cubic cadmium sulfide (F-43m), under uniaxial tension along [110], all other stress components relaxed by RPBE (remark: the same calculation in r2SCAN missed its lab check) -> ideal tensile strength σ_ideal at the first Cauchy stress maximum 6.50 GPa